r²SCAN run on ordered Sr₀.₅Ca₀.₅F₂ (I4₁/amd, #141) finished: energy above the convex hull = 14 meV/atom, cohesive energy = 5.46 eV atom⁻¹, volumetric mass density = 3.82 g/cm^3